Simulation summary

crystal & symmetry & method & remark & result & experiment \\
\hline
CoNiTl$_2$Cl$_6$ & #10 & r²SCAN+U+rVV10 & - & density 5.20 g/cm³; energy above competing phases 3 meV/atom & - \\
β-VAg$_3$O$_4$ & - & r2SCAN & - & energy of formation -1.24 eV per atom & - \\
Al$_4$InAs$_5$ & #4 & r2SCAN & - & net moment 0.00 μB per atom & - \\
Cs2PtBi2 & Cmmm & PBE & - & volume 42.4 Å³ per atom & - \\
H2IBrO2 & P1 & r²SCAN, of the electrons alone & - & refractive index 1.767; birefringence 0.506 & - \\
Fe$_4$LaCa$_3$O$_{12}$ & #8 & r2SCAN & - & largest atomic moment 3.29 μB; magnetisation 0.00 T; size of the spin polarisation at Fermi level 0.0 %; lead of parallel spins over the best other order -30 meV per magnetic atom & - \\
NbLi$_3$Se$_4$ & #215 & PBE & - & calculated band gap 2.25 eV & - \\
Pt$_3$Co & #221 & r2SCAN & - & energy of formation -0.13 eV per atom & - \\
RhFe$_2$Si & #131 & r2SCAN & - & energy of formation -0.40 eV per atom & - \\
LuHf$_2$O$_8$As & #121 & r2SCAN & - & net moment 0.00 μB per atom & - \\
Rb2CrCl4 & Cmce & r²SCAN+U & the magnetic order is undecided & net moment 0.57 μB per atom & - \\
V3AsN & Cmcm & r2SCAN & - & bulk modulus 158 GPa & - \\
BiLi$_4$Se$_2$Br$_3$ & #166 & HSE06 & - & calculated band gap 2.20 eV & - \\
(H3O)Cl3 & R3m & r²SCAN+D4 & - & density 1.34 g/cm³; energy above competing phases 37 meV/atom & - \\
α-UCdO$_4$ & - & r2SCAN & - & energy of formation -2.64 eV per atom & - \\
Zr$_5$Sc$_2$O$_{13}$ & #1 & PBE & - & energy of formation -3.41 eV per atom & - \\
Ni2Zr3Ta2O13 & Cm & PBE & - & energy of formation -2.60 eV per atom & - \\
NiFe2O4 & P4122 & r2SCAN & - & energy of formation -1.58 eV per atom & NiFe2O4 (Fd-3m): formation enthalpy = -1084 kJ/mol (298 K) \\
NiV3S6 & C2/m & r2SCAN & - & energy of formation -0.98 eV per atom & - \\
MoAgO$_2$F$_4$ & #12 & r²SCAN+U & - & energy of formation -1.93 eV per atom & - \\
RhYTe & #216 & r²SCAN+rVV10 & - & density 7.81 g/cm³; energy above competing phases -51 meV/atom; cohesive energy 5.47 eV/atom & - \\
PClF2 & Pnma & r²SCAN+D4 & - & calculated band gap 5.20 eV & - \\
NbBa$_2$TlO$_6$ & #148 & an optimally tuned hybrid (PBE-based) & - & tuned share of exact exchange at short range 20.5 %; spread of the Wannier function that it's tuned on 1.59 Å² & - \\
CuRbCl$_3$ & #60 & r²SCAN+rVV10 & - & energy of formation -1.44 eV per atom & - \\